Simulation summary

the gas-phase dissociative ionization e⁻ + CF3OCH3 → CF3⁺ + OCH3 + 2 e⁻, parent molecule: methyl trifluoromethyl ether | CCSD(T)//ωB97X-D3(BJ) | thermochemical threshold energy at 0 K 13.54 eV
gas-phase dissociative electron attachment e⁻ + Si(iPr)F2 → Si(iPr)F⁻ + F | r2SCAN-D4//ωB97X-D3(BJ) (remark: not checked against measurements) | thermochemical threshold energy at 0 K 4.75 eV
InGaZnO4 (R3m) with Sn on 6.25% of the In sites (7.7×10²⁰ cm⁻³), crystal with Ga and Zn in separate layers, periodic array of neutral dopants, at the undoped r2SCAN lattice, site symmetry 3m | r²SCAN (remark: not checked against measurements) | mean nearest-neighbor distance of Sn 2.102 Å | shortest nearest-neighbor distance of Sn 2.098 Å | longest nearest-neighbor distance of Sn 2.105 Å | displacement of Sn from the lattice site 0.01 Å | mean nearest-neighbor distance of the replaced atom in the undoped host 2.188 Å
F⁻ attack on Si(OH)3-CH(SiH3)2 (a cluster representing SiC or SiCO) with Si–C cleavage in water, 3 added explicit waters, c(etchant) = 1 mol/L, along the associative path | r2SCAN-D4/SMD//B3LYP-D4 (remark: this method missed its lab check) | Gibbs energy barrier at 25 °C (largest rise from the reactants or any minimum reached first) 96.7 kJ/mol | log10 of the Eyring rate per bond in s⁻¹ (25 °C, 1 mol/L of etchant) -4.1
gaseous Si(OCH3)3(CH2CH2CH2) | ωB97X-D3(BJ) | dipole moment 1.13 D
Si-I, substitutional platinum adjacent to fluorine at an interstitial site (Pt_Si–F_i), charge 0, spin 1/2, about Cs symmetry, nucleus: Si with 3 Si at 2.34 to 2.36 Å and 1 Pt at 2.35 Å, 2.35 Å from the atom with the most spin, mean of 2 alike | HSE (remark: sensitive to the k-mesh; rough, as it's sensitive to the k-mesh; the isotropic part lacks core polarization) | principal ²⁹Si hyperfine value (smallest in size) -75.0 MHz | principal ²⁹Si hyperfine value (middle in size) -76.6 MHz | principal ²⁹Si hyperfine value (largest in size) -128 MHz
dissociative electron attachment to gas-phase NbH3 yielding NbH2⁻ + H | B2GP-PLYP-D3(BJ)//ωB97X-D3(BJ) (remark: not checked against measurements; a structure keeps a stray imaginary mode) | thermochemical threshold energy at 0 K 1.80 eV
Ta(N(CH3)2)5/purge/Si2Cl6/purge/H2/purge thermal ALD process for TaSi2 on TaSi2(10-12) (Si termination), doses: 10 Pa for 2 s then 100 Pa for 10 s then 100 Pa for 10 s, with 5 s purges | a mean-field microkinetic model on rev-vdW-DF2 (worse than guessing on published processes) (remark: this model missed its lab check; the model has no sink for the precursor's carbon, so any that stays limits growth; saturation is unsure, as dense layers rebuild the surface; no growth of TaSi2, with solid C favoured; that may be false, as this functional puts deposition too far uphill; not yet steady) | net Si growth per cycle (400 °C) 0.0080 atoms/nm² | net Ta growth per cycle (400 °C) 0.00 atoms/nm²
zinc-blende GaP (F-43m), substitutional arsenic on the gallium site (As_Ga), electrically neutral, 1x10^20 defects/cc | PBEsol (partly with r2SCAN force constants) + T-matrix and Boltzmann transport (remark: the same calculation in r2SCAN missed its lab check; from a small supercell, whose images affect the defect strongly; the force constants are rough) | mean phonon-defect scattering rate from the force-constant change alone (0.5 THz) 0.22 ns⁻¹ | mean phonon-defect scattering rate from the force-constant change alone (1 THz) 5.1 ns⁻¹ | mean phonon-defect scattering rate from the force-constant change alone (1.5 THz) 67 ns⁻¹ | mean phonon-defect scattering rate from the force-constant change alone (2 THz) 240 ns⁻¹ | mean phonon-defect scattering rate from the force-constant change alone (3 THz) 49 ns⁻¹
NH2N* → NHN* + H* on W(110) | r2SCAN+rVV10//rev-vdW-DF2 (remark: the same calculation in rev-vdW-DF2 missed its lab check) | activation barrier from the adsorbed reactant 1.19 eV
Ru2Si (Pnma), interstitial N | LAK + defect scattering theory (remark: not checked against measurements) | residual resistivity in the dilute limit (averaged over directions) 31.4 μΩ cm per at.%
Hf3Ge2 (P4/mbm), at the r2SCAN equilibrium geometry | HSE | mean Fermi velocity 4.74 ×10⁵ m/s
formation of MoO2F and CH3F from MoO2F2 and CH3 via gas-phase abstraction | ωB97M-V//ωB97X-D3(BJ) (remark: this method missed its lab check on transition metals' reaction enthalpies) | reaction enthalpy at 298 K 74.6 kJ/mol | Gibbs energy of reaction at 100 °C and 1 bar 66.7 kJ/mol | Gibbs energy of reaction at 200 °C and 1 bar 65.3 kJ/mol | Gibbs energy of reaction at 300 °C and 1 bar 64.2 kJ/mol | Gibbs energy of reaction at 400 °C and 1 bar 63.4 kJ/mol
single Al-for-Co substitution in the surface plane of CoSi2(110) with mixed Co/Si termination | r2SCAN+rVV10 on rescaled rev-vdW-DF2 geometries (remark: the same calculation in rev-vdW-DF2 missed its lab check on pure metals) | substitution energy (Al taken from solid Al, Co returned to ferromagnetic solid Co) 0.49 eV | segregation energy (from the like site 3.8 Å deep, negative if this site is favored) -1.85 eV
one rhodium atom on an unsupported, defect-free monolayer of 1T-SnS2, at the transition state for crossing the sheet | r2SCAN+rVV10 | distance from the sheet's mid-plane 0.21 Å | Bader charge of Rh -0.21 e | Hirshfeld moment of Rh 0.40 μB | net spin moment 1 μB | shortest Rh-S distance 2.12 Å | shortest Rh-Sn distance 2.42 Å
surface-bound SiH3CH3 on silicon-terminated tetragonal MoSi2(112) | RPBE//rev-vdW-DF2 (remark: the same calculation in rev-vdW-DF2 missed its lab check) | adsorption energy (negative if bound) 0.14 eV | formation energy (against CH4(g), SiH4(g) and H2(g)) 0.46 eV
amorphous Al2O3 surface with an OH density of 7.2 nm⁻², reaction O-H* + MoO2Br2 → O-MoO2Br* + HBr at a full inhibitor layer of aniline (bound by aniline + OH* → C6H6N* + H2O; 4.5 per nm²), simulation cell cross-section 1.11 nm² | r2SCAN+rVV10 (remark: one patch of a glass that a learned potential made; the slab has a lower form) | Bader charge of the reacting O atom at the transition state -1.48 e | Bader charge of the reacting H atom at the transition state 0.31 e | Bader charge of the reacting Mo atom at the transition state 2.45 e | Bader charge of the reacting Br atom at the transition state -0.38 e
3C-SiC:Ge (F-43m, [Ge] = 1.8×10²¹ cm⁻³, 3.7% of C sites), regularly spaced neutral dopants, constrained to the pristine r2SCAN cell, no SO coupling | LAK on r2SCAN geometries (remark: not checked against measurements; the valence band edge is ill-defined) | shift on doping of the lowest level into which the valence band edge splits -0.302 eV | spectral weight of the lowest level into which the valence band edge splits 62 % | shift on doping of the second-lowest level into which the valence band edge splits 0.839 eV | spectral weight of the second-lowest level into which the valence band edge splits 34 %
Li interstitial within a freestanding 2H-MoTe2 monolayer | HSE (remark: the same atoms are lower as another defect; may be a broken-symmetry spin state; such sites, shapes and spins missed their lab check) | net spin moment (charge -2) 1 μB
GaMe3 adsorbed on amorphous Si2N2O with 1.7 NH2, 3.4 OH and 3.4 NH per nm², 0.85 intact molecules per nm² | r2SCAN+rVV10 (remark: not checked against measurements; one small patch, and a learned potential made the glass; the surface is metastable, as it has a lower form) | adsorption energy (negative if bound) -1.00 eV
rhombohedral LaAlO3 (R-3c), interstitial Na, in the lowest form on its migration path | HSE (remark: rough, as the host's stress is far from linear; not checked against measurements) | lowest principal value of the elastic dipole (positive if it expands the crystal) (charge +1, Fermi level at the valence band top) 12.6 eV | middle principal value of the elastic dipole (positive if it expands the crystal) (charge +1, Fermi level at the valence band top) 17.5 eV | highest principal value of the elastic dipole (positive if it expands the crystal) (charge +1, Fermi level at the valence band top) 29.7 eV
the gas-phase ion-pair formation e⁻ + GaO(OH) → Ga(OH)⁺ + O⁻ + e⁻ | ωB97M-V//ωB97X-D3(BJ) (remark: not checked against measurements; unsure, as CCSD(T) disagrees) | thermochemical threshold energy at 0 K 11.19 eV
Al(CH3)2I/Al3Ta(110) (Al-terminated) | RPBE//rev-vdW-DF2 (remark: the same calculation in rev-vdW-DF2 missed its lab check; some starts fell apart, so it may be short-lived) | adsorption energy (negative if bound) -0.67 eV | formation energy (against Al(s), CH4(g), HI(g) and H2(g)) -0.32 eV
the gas-phase protolysis BBr3 + CH3OH → BBr2OCH3 + HBr | transition-state theory with Eckart tunneling on PBE0-D3(BJ)//ωB97X-D3(BJ) (remark: the same calculation in ωB97M-V missed its lab check on rates) | log10 of the rate constant in cm³ molecule⁻¹ s⁻¹ (100 °C, high-pressure limit) -14.8 | log10 of the rate constant in cm³ molecule⁻¹ s⁻¹ (200 °C, high-pressure limit) -14.6 | log10 of the rate constant in cm³ molecule⁻¹ s⁻¹ (300 °C, high-pressure limit) -14.5 | log10 of the rate constant in cm³ molecule⁻¹ s⁻¹ (400 °C, high-pressure limit) -14.4